Calculated properties

When Li<sub>4</sub>H<sub>16</sub>AsP<sub>3</sub>C<sub>4</sub>O<sub>12</sub> [P1] is calculated with r2SCAN+D3(BJ), the energy relative to the composition-weighted average of LiH<sub>4</sub>PCO<sub>3</sub> and LiH<sub>4</sub>AsCO<sub>3</sub> in their P21/c forms is 0.365 meV per atom.